When a Zn atom (bonded to 4 O at 1.88 to 2.17 Å) in a-InGaZnO4 (cooling rate 270 K/ps) (quenched sample no. 1, free of defects) is calculated with r2SCAN with semicore states (remark: such values missed their lab check; a learned potential made the glass; the sign means little, as η is near 1), the ⁶⁷Zn quadrupole coupling constant (C_Q) is 40.6 MHz.